Calculated properties

* AlP (F-43m) with 6.25% of the Al atoms replaced by Si (1.5×10²¹ cm⁻³), periodically repeated neutral dopants, lattice constants fixed at the undoped r2SCAN values, no SOC: TASK on r2SCAN geometries (remark: not checked against measurements) Fermi-surface band velocity as a fraction of the undoped band's, corrected for folding by the dopant superlattice 0.93, spectral weight retained by the unfolded band at E$_F$ 91 %, Si character of the band at the Fermi surface 10 %, band weight on replaced host atom (undoped, at FS) 3.4 %
* F-43m AlP host with tin incorporated at 3.12% of the aluminum lattice positions (7.6×10²⁰ cm⁻³), periodically repeated neutral dopants, lattice constants fixed at the undoped r2SCAN values, no SOC: LAK on r2SCAN geometries (remark: not checked against measurements) Fermi-surface band velocity as a fraction of the undoped band's, corrected for folding by the dopant superlattice 0.94, spectral weight retained by the unfolded band at E$_F$ 92 %, Sn character of the band at the Fermi surface 9.5 %, band weight on replaced host atom (undoped, at FS) 1.7 %